First-principles data

compound	case	method	remark	result
an O vacancy in amorphous Ga-Zn oxide (Ga:Zn = 1:1)	162-atom sample no. 3	DD-PBE0 + transition-state theory with r2SCAN prefactors	a learned potential made the glass; not checked against measurements	E_a(D) of the defect (q = +2, 100–400 °C) 1.66 eV; log D_0 (base 10, D_0 in cm²/s) from the Arrhenius relation D = D_0 exp(-E_a/kT), q = +2, 100 to 400 °C 0.2
interstitial H in a non-crystalline In-Ga-Zn mixed oxide (In:Ga:Zn = 2:3:1 by moles of metal)	model 1 (174 atoms/cell)	r2SCAN + transition-state theory	a learned potential made the glass; the activation energy is too high, to judge by measurements	E_a(D) of the defect (q = +1, 100–400 °C) 1.26 eV; log D_0 (base 10, D_0 in cm²/s) from the Arrhenius relation D = D_0 exp(-E_a/kT), q = +1, 100 to 400 °C -0.8
a-InGaZnO4 containing one V_O (cooling rate = 3 K/ps)	model 2 (168 atoms/cell)	DD-PBE0 + transition-state theory with r2SCAN prefactors	a learned potential made the glass; not checked against measurements; corrected for the glass's own relaxation	E_a(D) of the defect (q = +2, 100–400 °C) 1.69 eV; log D_0 (base 10, D_0 in cm²/s) from the Arrhenius relation D = D_0 exp(-E_a/kT), q = +2, 100 to 400 °C 0.9
interstitial H in a non-crystalline In-Ga-Zn mixed oxide (In:Ga:Zn = 1:1:4 by moles of metal)	model 5 (156 atoms/cell)	HISS + transition-state theory with r2SCAN prefactors	a learned potential made the glass; the activation energy is too high, to judge by measurements	E_a(D) of the defect (q = +1, 100–400 °C) 1.55 eV; log D_0 (base 10, D_0 in cm²/s) from the Arrhenius relation D = D_0 exp(-E_a/kT), q = +1, 100 to 400 °C 0.0